According to ωB97M-V/SMD//B3LYP-D4, the third transition state in the aqueous cleavage of the Si-O bond of Si(OH)3-OB(OH)2 (a cluster model of borosilicate glass) by HF with HCl (3 further explicit waters, etchant at 1 mol/L, its parts already together, associative path; at this point: Si-O breaks) has a Wiberg bond index of the Si–O bond to the leaving group of 0.21, a q_IAO(central Si) of 1.98 e and a leaving-oxygen IAO charge of -0.72 e.
At the PBEsol level, diffusion of the pair of substitutional Zn and a vacancy on Si sites along the (110) twin boundary in MnP-type NiSi (remark: not checked against measurements) shows a migration energy along [001] of 1.78 eV, a migration energy along [1-10] of 1.78 eV, a minimum migration barrier over directions, relative to the bulk value of 0.35 eV and a migration barrier in the easiest direction minus the bulk's, plus the segregation energy of -0.63 eV.
According to r2SCAN, palladium segregated at the Cu(111)∥Al-terminated wz-AlN(0001) coincidence interface (substitutional solute on the Cu sublattice at 1.3 Å from the interfacial plane, 0.72 nm² per solute, 13:9 supercell matching, rotation 13.9°, in-plane strain in AlN of -2.2% and -2.2%) (remark: not checked against measurements; an idealized interface, with no sites tried inside the AlN) has a solute segregation energy, referenced to a substitutional site in bulk Cu (negative values favour segregation) of -0.26 eV.
At the r2SCAN + Kubo-Greenwood on PBEsol geometries level, randomly distributed substitutional In on Cu sites in Cu [Fm-3m, No. 225] (25.0 defects per 100 lattice sites, static lattice, directionally averaged) (remark: the lattice partly rebuilt itself on relaxing; a cell changed shape, which a film might not allow) shows a ρ_0 of 22.9 μΩ·cm and a concentration-normalised residual resistivity of the defects of 0.92 μΩ cm per % of sites.
At the r2SCAN+rVV10//rev-vdW-DF2 level, the reaction HCOOH* → HCO* + OH* on Mo(321) precovered with 1.2 PhEt per nm² (1.67 nm² cell, PhEt: ethylbenzene) (remark: not checked against measurements) shows a Δ_rE for separately adsorbed species of -1.83 eV.
According to HSE06 on r2SCAN geometries, an O atom (bonded to 1 Ga and 3 Zn at 1.93 to 2.00 Å) in amorphous gallium zinc oxide with an atomic Ga:Zn ratio of 1:1 (pristine structure from quench run 5) (remark: such values missed their lab check; a learned potential made the glass) has a ¹⁷O QCC (C_Q) of 3.39 MHz.
According to PBEsol ΔSCF on r2SCAN+rVV10 geometries, a Cl atom (bonded to Al; accepting 2 H bonds from N) of intact adsorbed AlMe2Cl on (111) surface of TiN with a full NH overlayer where the next nitrogen layer would lie (coverage = 1.08/nm2) (remark: its lab check passed, but had no case like this; an idealized termination; a bond of the surface opens; the hole is probably overscreened in this small cell) has a Cl 2p3/2 BE (vs. E_F, one-point calibration to experiment) of 198.82 eV.
According to r2SCAN+rVV10, I/Au(100) with 5.9 I atoms nm⁻² adsorbed on the originally clean surface (cell area 1.34 nm²) (remark: this method missed its lab check on level shifts) has a Φ of 5.33 eV and a ΔΦ relative to the unmodified surface of 0.21 eV.
According to ωB97M-V/SMD//B3LYP-D4, H2F3⁻-induced splitting of Si(CH3)2(NH2)-NHSiH3 (SiCN model cluster) at its Si–N bond under aqueous conditions (plus 3 explicit H2O, etchant conc. 1 M, proceeding associatively) (remark: this method missed its lab check) has an electronic energy of the reactant complex relative to the isolated reactants of -80.6 kJ mol⁻¹, an electronic energy of TS1 (Si–F bond formation and H transfer) relative to the separated reactants of -57.5 kJ mol⁻¹, an electronic energy ΔE of the first intermediate (an adduct) with the separated reactants as zero of -104.0 kJ mol⁻¹, an electronic energy ΔE of the second TS (transfer of H) measured from the separated reactants of -68.7 kJ mol⁻¹, an electronic energy of the second intermediate (adduct) relative to the isolated reactants of -99.8 kJ mol⁻¹ and a ΔE_el(TS3, Si–F formation) vs. separated reactants of -71.8 kJ mol⁻¹.
According to ωB97M-V/SMD//B3LYP-D4, the fifth intermediate in the aqueous cleavage of the Si-N bond of Si(NHSiH3)(NH2)2-NH2 (a cluster model of silicon nitride) by H3PO4 (3 further explicit waters, etchant at 1 mol/L, associative path; at this point: adduct) has a Wiberg bond index of the Si–N bond to the leaving group of 0.45, a q_IAO(central Si) of 1.73 e and a leaving-nitrogen IAO charge of -0.75 e.
According to r2SCAN+rVV10, wz-GaN:Mg,Si with 8.33% Mg and 8.33% Si as percentages of all cation sites ((0001)-oriented film at +2% epitaxial strain, biaxial, one Ga40Mg4Si4N48 special quasirandom structure, uniform switching through the hexagonal layered (h-BN-type) phase) has a transition-state volume per cation of 21.62 Å³, a c/a ratio at the transition state of 1.478 and a calculated bandgap (at the transition state) of 2.07 eV.
According to LAK on r2SCAN geometries, an O atom (bonded to 3 In and 1 Ga; 2.67 Å from the defect) at interstitial H (charge -1; as a hydroxyl; nearest metals In at 2.6 Å, In at 2.6 Å, In at 3.0 Å, In at 3.0 Å and Ga at 3.2 Å) in amorphous In-Ga oxide (In:Ga = 3:1) (remark: such values missed their lab check; a learned potential made the glass; it may ionize in a larger cell; metals trap two of the electrons, and in HSE06 such forms are almost never as stable as charge +1; includes a lasting rearrangement of the glass) has a ¹⁷O QCC (C_Q) of 2.76 MHz.
At the r2SCAN level, a Zn atom (bonded to 3 O; to 4 O without the defect; 2.79 Å from the defect) at an O vacancy (charge +2; the missing O was bonded to 1 Ga and 3 Zn; nearest metals Zn at 2.3 Å, Zn at 2.8 Å, Zn at 3.3 Å, Zn at 3.3 Å and Zn at 3.6 Å) in amorphous gallium zinc oxide with an atomic Ga:Zn ratio of 1:2 (remark: such values missed their lab check; a learned potential made the glass; includes a lasting rearrangement of the glass) shows a ⁶⁷Zn quadrupolar coupling constant C_Q of 52.1 MHz and an EFG tensor asymmetry of 0.44.
At the optB88-vdW on rev-vdW-DF2 geometries level, an ordered monolayer of the carboxylic acid C19H38O2 (R-COOH → RCOO* + ½ H2, R = octadecyl) on bare WC(0001), ending in W (5.47 molecules per nm², 2 per cell) (remark: this kind of calculation missed its lab check; such changes were mostly too negative; noisy by about 0.05 eV; a carboxylate has bent over, and binds through its carbon too) shows a ΔΦ of -1.14 eV.
According to r2SCAN+rVV10, the reaction Si-C + HBr → Si-Br + H-C of one molecule with one Si-C bond in SiOCN glass (H atomic fraction 11%, model stoichiometry Si40O40N18C10H14) (at one 2.03 Å bond picked for a low transition state, with the attacked Si bonded to 1 O, 1 N and 2 C, and the leaving C to 4 Si at angles of 99°, 115° and 116° to the bond, in the product) (remark: the glass is a bond-switching model) has a Si–C distance (attacked atom to leaving atom) of 3.42 Å, a distance between the attacked Si and the Br of the molecule of 2.35 Å, a separation of the migrating hydrogen from the molecule-derived bromine of 3.49 Å and a C(leaving)–H(transferred) distance of 1.09 Å.
At the HISS + one-dimensional multiphonon theory with HSE06 coupling level, La at the Ca position (LaCa) in CaF2 [Fm-3m, No. 225] (net magnetization 0 μB (q = +1), 1 μB (q = 0)) (remark: from an extrapolated curve; near or past the s-wave limit, so it only shows fast capture; such values missed their lab check badly, and real capture can be far faster) shows a direct MPE electron capture cross section at 300 K (initial charge +1) of 1.2e-13 cm².
According to rev-vdW-DF2, B substituting for one Al atom at a depth of 5.7 Å in Al-terminated NiAl(100) has a signed vertical distance of B above the clean slab's top atoms of -5.78 Å, a B offset from the lattice site of 0.05 Å, a shortest B–Ni distance of 2.27 Å, a QTAIM charge of B of -0.21 e and a Δr_max (host atoms) of 0.25 Å.
At the r2SCAN ΔSCF on r2SCAN+rVV10 geometries level, a C atom (bonded to H and 2 C; C-C 1.38 to 1.42 Å) of intact adsorbed HfCp(NMe2)3 on bare β-Si3N4(0001) (coverage 0.67 per nm²) (remark: not checked against measurements; the surface is metastable, as it has a lower form; partly dissociated, with a bond stretched by over 18%; at best metastable, as a reacted form is lower) shows an initial-state part of the C 1s shift (relative to C bonded to H, 2 C and Hf in gaseous HfCp(NMe2)3) of 1.65 eV.
According to B3LYP-D4/C-PCM, the fourth intermediate in the aqueous cleavage of the Si-N bond of Si(NH2)3-NH2 (a cluster model of silicon nitride) by water (helped by H3PO4) (3 further explicit waters, etchant at 1 mol/L, associative path; at this point: adduct) has a Si–N_LG distance (LG: leaving group) of 1.979 Å, a new-bond length d(Si–O) of 1.642 Å and a ∠(new ligand–central atom–leaving group) of 87 degrees.
According to RPBE on r2SCAN geometries, Zr dissolved in Pd2Si [P-62m, No. 189] (Δμ_i ≤ 0 and vacancy E_f ≥ 0 as the only bounds on the rich limits, no limits from other compounds) (remark: the same calculation in r2SCAN missed its lab check; this route is in doubt) has an equilibrium E_a for Pd-vacancy-assisted diffusion from the ground-state site, Pd-rich of 3.87 eV and an equilibrium activation energy Q for diffusion via Pd vacancies in the Si-rich limit, measured from its lowest-energy site of 1.64 eV.
According to r2SCAN+rVV10//rev-vdW-DF2, the reaction CpH* → (Cp)* + H* on Mo/Si-terminated tetragonal MoSi2(110) (remark: the same calculation in rev-vdW-DF2 missed its lab check; the barrier may be too low, as DFT didn't follow the whole path) has a forward activation barrier from the adsorbed reactant of 1.24 eV and an energy of the activated complex relative to the reactant in the gas phase of -0.68 eV.
According to HSE06 + one-dimensional multiphonon theory, the C-vacancy pair (CO–VO) in alpha-quartz SiO2 (net magnetization 2 μB (q = 0), 1 μB (q = -1)) (remark: the spin is unsure; from an extrapolated curve; such values missed their lab check badly, and real capture can be far faster) has a direct MPE electron capture cross section at 300 K (initial charge 0) of 2.6e-23 cm², a direct MPE electron capture cross section at 150 K (initial charge 0) of 1.1e-23 cm², a direct MPE electron capture cross section at 450 K (initial charge 0) of 1.2e-22 cm², an electron trapping coefficient at 300 K via direct multiphonon emission, trap charge state 0 prior to capture of 4.3e-16 cm³/s and an activation energy of the electron capture cross-section near 300 K, charge state 0 of 0.07 eV.
At the PBEsol on HSE06 geometries level, the Al-Ga pair (AlSn–GaSn) in rutile SnO2 (charge -1, spin 1/2, about Cs symmetry, nucleus: Al with 6 O at 1.87 to 2.09 Å, part of the defect, 2.09 Å from the atom with the most spin) shows a ²⁷Al C_Q of -2.66 MHz and a Voronoi atomic spin population ρ of -0.007 electrons.
According to r2SCAN, interfacial diffusion of P at the Rh(111)/α-quartz SiO2(0001) coincidence interface with O termination (surface cell ratio 13:4, misorientation 13.9°, ε1 = -1.5% and ε2 = -1.5% in SiO2) (remark: this method missed its lab check; an idealized interface; metastable, as the host can rebuild around the defect) has a [-101] diffusion activation energy, migration plus any defect formation of 1.81 eV, a [1-21] diffusion activation energy, migration plus any defect formation of 1.81 eV, a change in diffusion activation energy from bulk to boundary (direction of lowest activation energy) of -0.27 eV and an activation energy of the triple product sδD_gb minus that of bulk diffusion (easiest direction) of -2.02 eV.